| Compound | Symmetry | Case | Functional | Remark | Result |
|---|---|---|---|---|---|
| B2 PtAl | - | +1.5% biaxial strain in (001), no Poisson relaxation | MEAM (force field) | - | energy relative to the unstrained cell 9.246 meV/atom; mean in-plane stress, positive in tension 6.688 GPa |
| SnGe | Pmma, #51 | uniaxial strain ∥ [100]: +0.8% | PET-OMAD-S (machine-learned potential) | - | energy relative to the unstrained cell 0.354 meV/atom; uniaxial stress, positive in tension 0.503 GPa |
| Te₆O₁₁Br₂ | Cmcm, #63 | [001]–[010] shear strain: +4.5% | MACE-MPA-0 (machine-learned potential) | - | energy relative to the unstrained cell 1.098 meV/atom; shear stress 0.475 GPa |
| K2TaNbO6 | R3m | -1.5% biaxial strain in the (0001) plane | PBE | - | energy relative to the unstrained cell 5.684 meV/atom; mean in-plane stress, positive in tension -4.775 GPa |
| Co₃NiSi₄ | R3, #146 | +2.4% strain along the [0001] axis, no transverse cell relaxation | LDA | doubtful | energy relative to the unstrained cell 7.205 meV/atom |
| LaCuOSe | P4/nmm, #129 | -2.4% (001) biaxial strain | r2SCAN+D3(BJ) | - | energy relative to the unstrained cell 11.07 meV/atom; mean in-plane stress, positive in tension -4.144 GPa |
| GeSi₂ | Cm, #8 | +2% strain along the [010] axis, no transverse cell relaxation | GFN1-xTB (tight binding) | - | energy relative to the unstrained cell 3.892 meV/atom; uniaxial stress, positive in tension 2.675 GPa |
| AuAgGa₄ | Pmn2₁, #31 | +1.6% (010) biaxial strain | PET-OMAD-S (machine-learned potential) | doubtful: it relaxed to a cell whose proportions differ from the given one's by over 8% | energy relative to the unstrained cell 1.790 meV/atom; mean in-plane stress, positive in tension 1.044 GPa |
| Ba₃ZrTi₂O₉ | P4/mmm, #123 | -1.5% (100) biaxial strain | rigid-ion Morse (force field) | - | energy relative to the unstrained cell 6.322 meV/atom; mean in-plane stress, positive in tension -5.129 GPa |
| Ta₈C₅ | R-3m, #166 | uniaxial strain ∥ [0001]: +1.5% | MACE-MPA-0 (machine-learned potential) | - | energy relative to the unstrained cell 2.709 meV/atom; uniaxial stress, positive in tension 4.432 GPa |
| WMo₄ | Fmmm, #69 | +2% (001) biaxial strain | MACE-MPA-0 (machine-learned potential) | - | energy relative to the unstrained cell 17.19 meV/atom; mean in-plane stress, positive in tension 8.431 GPa |
| Cd₃S₂Te | P3m1, #156 | -3% biaxial strain in (0001), no Poisson relaxation | Stillinger-Weber (force field) | - | energy relative to the unstrained cell 21.87 meV/atom; mean in-plane stress, positive in tension -4.682 GPa |
| HfZr₃Nb₂N₆ | P3m1, #156 | +1% (0001) biaxial strain | PET-OMat-S (machine-learned potential) | - | energy relative to the unstrained cell 2.528 meV/atom; mean in-plane stress, positive in tension 3.421 GPa |
| W₃Re | P2/m, #10 | +1% (001) biaxial strain | PET-MAD-S 1.6 (machine-learned potential) | - | energy relative to the unstrained cell 3.949 meV/atom; mean in-plane stress, positive in tension 4.036 GPa |
| BaSrTi2O6 | P4/mmm | +2.4% biaxial strain in the (110) plane | PET-OMat-S (machine-learned potential) | - | energy relative to the unstrained cell 13.27 meV/atom; mean in-plane stress, positive in tension 6.653 GPa |
| 2H-SnS2 | P-3m1 | +1% biaxial strain in the (0001) plane | vdW-DF-cx | - | energy relative to the unstrained cell 1.888 meV/atom; mean in-plane stress, positive in tension 1.279 GPa |